| compound | space group | theory | ΔHf [eV/atom] |
|---|---|---|---|
| LiTiF3 | Fddd | r2SCAN+U | -3.2 |